DFT results

We ran DFT (PBEsol) on ScAl2N3 [P3m1] (on the lattice of GaAl2N3) and found that its avg. NN distance rNN is 1.872 angstrom and its ⟨d⟩ from the Sc site to its 4 NNs is 1.991 angstrom.

We ran DFT (PBEsol) on NiAl [P4/mmm] (on the lattice of TiAl) and found that its avg. NN distance rNN is 2.797 angstrom and its ⟨d⟩ from the Ni site to its 12 NNs is 2.815 angstrom.

When aluminum gallium nitride (Al2GaN3) [Immm] (lattice parameters set to Sc2GaN3 values) is calculated with DFT (PBEsol), the avg. NN distance rNN is 2.165 angstrom and the ⟨d⟩ from the Al site to its 6 NNs is 2.189 angstrom.

When the Mg-Au compound MgAu [P4/nmm] (lattice parameters set to TiAu values) is calculated with r2SCAN meta-GGA, the avg. NN distance rNN is 2.650 angstrom and the ⟨d⟩ from the Mg site to its 14 NNs is 2.995 angstrom.

We ran DFT (PBEsol) on niobium molybdenum nitride (NbMoN2) [Imm2] (lattice parameters set to WMoN2 values) and found that its avg. NN distance rNN is 2.169 angstrom and its ⟨d⟩ from the Nb site to its 6 NNs is 2.174 angstrom.

We ran DFT (PBEsol) on hafnium iron silicide (HfFeSi) [Pnma] (lattice parameters set to HfPdSi values) and found that its avg. NN distance rNN is 2.491 angstrom and its ⟨d⟩ from the Fe site to its 12 NNs is 2.786 angstrom.

We ran DFT (PBEsol) on the Li-Ga compound LiGa2 [Fm-3m] (lattice parameters set to AuGa2 values) and found that its avg. NN distance rNN is 2.635 angstrom and its ⟨d⟩ from the Li site to its 8 NNs is 2.635 angstrom.

We ran rev-vdW-DF2 on C [R-3m] (ε_biax = +2.4% in the (0001) plane, all other strains zero) and found that its avg. NN distance rNN is 1.457 angstrom, its shortest C nearest-neighbour distance is 1.457 angstrom and its longest C–neighbour distance in the first coordination sphere is 1.457 angstrom.

We ran DFT (PBEsol) on TiSiC2 [R3m] (under uniaxial strain of +2% in the [1-100] direction, other dimensions fixed) and found that its avg. NN distance rNN is 1.935 angstrom, its shortest Si nearest-neighbour distance is 1.906 angstrom and its longest Si–neighbour distance in the first coordination sphere is 1.946 angstrom.

We ran DFT (PBEsol) on SrGaGeH [P3m1] (on the lattice of BaGaGeH) and found that its avg. NN distance rNN is 2.154 angstrom and its ⟨d⟩ from the Sr site to its 3 NNs is 2.536 angstrom.

We ran DFT (PBEsol) on SrGaSnH [P3m1] (+1.6% biaxial strain in the (0001) plane, other dimensions held) and found that its avg. NN distance rNN is 2.193 angstrom, its shortest Ga nearest-neighbour distance is 1.734 angstrom and its longest Ga–neighbour distance in the first coordination sphere is 1.734 angstrom.

We ran DFT (PBEsol) on the Mo-Co-Ag-Cu compound MoCoAgCu [I-4m2] (lattice parameters set to MoCoNiCu values) and found that its avg. NN distance rNN is 2.505 angstrom and its ⟨d⟩ from the Ag site to its 12 NNs is 2.543 angstrom.

When silver sulfide (Ag2S) [Pn-3m] is calculated with DFT (PBEsol) (remark: doubtful), the avg. NN distance rNN is 2.306 angstrom, the lattice constant a is 5.326 angstrom and the ⟨d⟩ from the Ag site to its 2 NNs is 2.306 angstrom.

When zirconium silicide (ZrSi) [Pnma] (lattice parameters set to TiSi values) is calculated with DFT (PBEsol), the avg. NN distance rNN is 2.452 angstrom and the ⟨d⟩ from the Zr site to its 7 NNs is 2.607 angstrom.

We ran DFT (PBEsol) on the Cs-Bi compound Cs3Bi [Fm-3m] and found that its avg. NN distance rNN is 3.979 angstrom, its lattice constant a is 9.190 angstrom and its ⟨d⟩ from the Cs site to its 8 NNs is 3.979 angstrom. As measured, Cs3Bi (Fm-3m) has a = 9.31 Å (BiF3 type).

We ran DFT (PBEsol) on hcp Hf [P6_3/mmc] (applied [1-100]–[11-20] shear of +6.75%) and found that its avg. NN distance rNN is 3.068 angstrom, its shortest Hf nearest-neighbour distance is 3.068 angstrom and its longest Hf–neighbour distance in the first coordination sphere is 3.252 angstrom.

When indium gallium nitride (InGaN2) [R-3m] (lattice parameters set to ScGaN2 values) is calculated with DFT (PBEsol), the avg. NN distance rNN is 2.142 angstrom and the ⟨d⟩ from the In site to its 6 NNs is 2.244 angstrom.

When tungsten zirconium titanium nitride (WZrTi2N2) [Amm2] (lattice parameters set to HfZrTi2N2 values) is calculated with r2SCAN meta-GGA, the avg. NN distance rNN is 2.118 angstrom and the ⟨d⟩ from the W site to its 3 NNs is 2.166 angstrom.

We ran DFT (PBEsol) on scandium boride (ScB2) [P6/mmm] (lattice parameters set to YB2 values) and found that its avg. NN distance rNN is 2.156 angstrom and its ⟨d⟩ from the Sc site to its 12 NNs is 2.687 angstrom.

When hcp Zn [P63/mmc] (+2.4% biaxial strain in the (0001) plane, other dimensions held) is calculated with DFT (PBEsol), the avg. NN distance rNN is 2.697 angstrom, the shortest Zn nearest-neighbour distance is 2.697 angstrom and the longest Zn–neighbour distance in the first coordination sphere is 2.806 angstrom.

We ran DFT (PBEsol) on GaSrSiH [P3m1] (lattice parameters set to BaGaSiH values) and found that its avg. NN distance rNN is 2.140 angstrom and its ⟨d⟩ from the Sr site to its 3 NNs is 2.506 angstrom.

We ran DFT (PBEsol) on yttrium silicide (YSi2) [R-3m] (lattice parameters set to CaSi2 values) and found that its avg. NN distance rNN is 2.631 angstrom and its ⟨d⟩ from the Y site to its 8 NNs is 3.061 angstrom.

We ran DFT (PBEsol) on InBr [Cmcm] (on the lattice of InI) and found that its avg. NN distance rNN is 2.971 angstrom and its ⟨d⟩ from the Br site to its 5 NNs is 3.285 angstrom.

When A15 CoV3 (lattice parameters set to V3Rh values) is calculated with DFT (PBEsol), the avg. NN distance rNN is 2.429 angstrom and the ⟨d⟩ from the Co site to its 12 NNs is 2.638 angstrom.

We ran r2SCAN meta-GGA on the Ru-Cu-Al compound RuCu2Al [Fm-3m] (lattice parameters set to ZrCu2Al values) and found that its avg. NN distance rNN is 2.686 angstrom and its ⟨d⟩ from the Ru site to its 8 NNs is 2.686 angstrom.

We ran DFT (PBEsol) on the Hf-Ag-In compound HfAg2In [Fm-3m] (lattice parameters set to HfCu2In values) and found that its avg. NN distance rNN is 2.733 angstrom and its ⟨d⟩ from the Ag site to its 8 NNs is 2.733 angstrom.

We ran DFT (PBEsol) on Al2GaPN4 [I-42m] (lattice parameters set to GaAl2BN4 values) and found that its avg. NN distance rNN is 1.740 angstrom and its ⟨d⟩ from the P site to its 4 NNs is 1.648 angstrom.

We ran DFT (PBEsol) on 3R-InAgO2 (ε_biax = +1% in the (0001) plane, all other strains zero) and found that its avg. NN distance rNN is 2.102 angstrom, its shortest Ag nearest-neighbour distance is 2.074 angstrom and its longest Ag–neighbour distance in the first coordination sphere is 2.074 angstrom.

We ran DFT (PBEsol) on AlBPSb [P3m1] (on the lattice of GaBPSb) and found that its avg. NN distance rNN is 2.142 angstrom and its ⟨d⟩ from the Al site to its 3 NNs is 2.325 angstrom.

We ran DFT (PBEsol) on L12 SnPd3 [Pm-3m] (lattice parameters set to Pd3Pb values) and found that its avg. NN distance rNN is 2.855 angstrom and its ⟨d⟩ from the Sn site to its 12 NNs is 2.855 angstrom.

We ran DFT (PBEsol) on tin silicide (SnSi7) [P3m1] (lattice parameters set to GeSi7 values) and found that its avg. NN distance rNN is 2.336 angstrom and its ⟨d⟩ from the Sn site to its 4 NNs is 2.483 angstrom.

When Li2CuGe [F-43m] (on the lattice of Li2AuGe) is calculated with DFT (PBEsol), the avg. NN distance rNN is 2.661 angstrom and the ⟨d⟩ from the Cu site to its 8 NNs is 2.661 angstrom.